## a shorted capacitor of polar (Pca21) Hf0.5Zr0.5O2 (001) between Ti-ended TiN(111) electrodes, 8 cation planes thick, ordered alloy, rock-salt TiN strained to fit the film, abrupt single-domain model, polarization counted from cubic fluorite, with Ti in place of all the outermost cations at its top interface, polarized toward the top interface
LDA on r²SCAN+rVV10 geometries results
remark: not checked against measurements; sensitive to spin; the film became distorted at an interface
E⊥ in the film (normal to the film plane, negative if opposing P): -0.8 MV/cm

## RhAl(110)/FE-ZrO₂(001) (Pca2_1)/RhAl(110) junction at zero bias (short circuit), 8 cation planes thick, CsCl-type RhAl strained to fit the film, abrupt single-domain model, polarization counted from cubic fluorite
PBEsol on r²SCAN+rVV10 geometries results
remark: not checked against measurements
E⊥ in the film (normal to the film plane, negative if opposing P): 2.7 MV/cm